DFT results

According to PBEsol+SOC, CaAu₂Si₂ [I4/mmm] has a theoretical band gap Eg of 0.00 eV. At the HSE06 level, TaIr₂Cu [P4/mmm] (remark: doubtful: it includes the strain energy of another functional's geometry) shows a formation energy from the elements of -0.51 eV/atom. At the r2SCAN level, Pb₂GeO₄ [P1] shows a mean electronic dielectric constant ε∞ of 5.604 and a mean long-wavelength refractive index of 2.367. At the HSE03 level, La₃Tl₂Al [C2/m] shows a N(E) within ~0.4 eV of EF of 0.575 states/eV per atom.